Simulation summary

regular Si-Si bond near the interface of SiO2 on Si(001) under 1.5% biaxial tension, Si side of interface 1, 1.5 Å in, 1×O + 3×Si bonding; r²SCAN (remark: one site in one model; one charge is only metastable; the same calculation in HSE06 missed its lab check); E$_{t}$ − E$_{v}$ (+2/0), Si: -1.14 eV
the reaction CH3CH(CH3)OH* → CH3CH(CH3)O* + H* on Ir(111) precovered with 11.6 F per nm², 1.03 nm² cell; r²SCAN+rVV10//rev-vdW-DF2 (remark: the same calculation in rev-vdW-DF2 missed its lab check on clean surfaces' barriers); reaction barrier measured from the adsorbed reactant: 1.52 eV; change in apparent activation energy relative to the clean surface, both measured from the gas phase: -0.86 eV
CH$_{2}$NCHC/CoSi(100) with mixed Co/Si termination; rev-vdW-DF2; net Bader charge of the adsorbate: -2.15 e; change in work function due to adsorption of one adsorbate per 1.17 nm²: -0.32 eV; highest harmonic vibrational frequency of the adsorbate: 3029 cm⁻¹
pristine Cu(111), reaction MoO2Cl2 → MoO2Cl* + Cl* at a full inhibitor layer of butylphosphonic acid (bound by BuPO3H2 → PC4H10O3* + ½ H2; 5.4 per nm²), 10 Pa gas pressure, 1.48 nm² cell; transition-state theory on r²SCAN+rVV10 (remark: not checked against measurements; from a constrained structure, not a true saddle; includes a rearrangement of the surface; the inhibitors move aside, over an unknown barrier; the product can fall back, so it assumes a further step that takes 1 s; the top may be a constrained point on the way into the layer; with estimated vibrations); log10 of the net rate per site in s⁻¹ at 250 °C, ignoring competing reactions: -15.9; log10 of the net rate per site in s⁻¹ at 400 °C, ignoring competing reactions: -15.1; log10 of the net rate per site in s⁻¹ at 550 °C, ignoring competing reactions: -14.6
clean TiC(100) with adsorbed H$_{2}$S, undissociated, 0.82 molecules/nm²; rev-vdW-DF2 (remark: the same calculation in r2SCAN+rVV10 missed its lab check; at best metastable, as a reacted form is lower in r2SCAN+rVV10); binding energy to the surface (negative if bound): -0.52 eV
adsorbed SiH$_{3}$Cl on Si-terminated Mo$_{5}$Si$_{3}$(110); rev-vdW-DF2 (remark: this method missed its lab check); ΔE$_{ads}$ (negative for stable adsorption): -1.30 eV; reaction energy to form it from the gases SiH$_{4}$, HCl and H$_{2}$: -2.06 eV
amorphous In-Ga-Zn oxide (In:Ga:Zn = 4:2:3), Ga atom (bonded to 4 O at 1.81 to 1.92 Å) (the lower in coupling of 2 such), defect-free, quenched sample 4; HSE06 on r²SCAN geometries (remark: such values missed their lab check; a learned potential made the glass); ⁷¹Ga quadrupole coupling C_Q (eQV_zz/h): 19.4 MHz
wurtzite GaN with Gd on 16.7% of the cation sites, (0001) film at +3% biaxial strain, one quasi-random Ga40Gd8N48 cell; r²SCAN (remark: not checked against measurements); square of the thickness-mode electromechanical coupling factor k$_{t}$: 8.2 %